Computed values

Crystal  Space group  System  Functional  Remark  Base-10 logarithm of the solid solubility of argon at 100 °C in atoms per matrix atom  Base-10 logarithm of the solid solubility of argon at 400 °C in atoms per matrix atom  Base-10 logarithm of the solid solubility of argon at 800 °C in atoms per matrix atom
RuSi  Pm-3m  interstitial Ar, Ar takes a site of Si and pushes that atom out, under 1 bar of Ar, if no compound forms  PBEsol on rescaled r2SCAN geometries  not checked against measurements; the small cell strains the interstitial, raising its energy  -184.4  -104.9  -68.0